{"formula": "low-density a-InGaZnO₄ (5.53 g/cm³) with interstitial H", "case": "charge +1, as a hydroxyl whose O is bonded to Ga at 1.88 Å, In at 2.10 Å, with the next O 1.52 Å from H", "xc": "r²SCAN", "remark": "a learned potential made the glass; this method's wavenumbers just missed their lab check", "O-H stretching frequency in the harmonic approximation [cm⁻¹]": 2405, "d(O–H) [angstrom]": 1.034, "Bader net charge on hydrogen [e]": 0.63}